Computed values

Calculations on La2CoAg3Si4 [#21] with AM05 (remark: not the ground state; doubtful: it includes the strain energy of another functional's geometry) yield a ΔE_mix vs. I4/mmm LaAg2Si2 and I4/mmm LaCo2Si2 of 64.24 meV/atom.
With mBEEF, we obtain for LaCoAgSi2 [F222] (remark: doubtful: it includes the strain energy of another functional's geometry) a ΔE_mix vs. I4/mmm LaAg2Si2 and I4/mmm LaCo2Si2 of 54.07 meV/atom.